Calculated properties

Compound & Space group & Case & Method & Result \\
\hline
MoWTe$_{4}$ & Cm & two-dimensional structure, 1L nanosheet & r²SCAN & conduction band minimum below the vacuum level 3.62 eV \\
AsP & R3m & - & rev-vdW-DF2 & Voigt–Reuss–Hill shear modulus 45.07 GPa; modulus of elasticity (Hill average) 106.6 GPa; mixing enthalpy (reference states: As and P, both in space group R-3m) 39.89 meV atom⁻¹; ν$_{VRH}$ 0.183 \\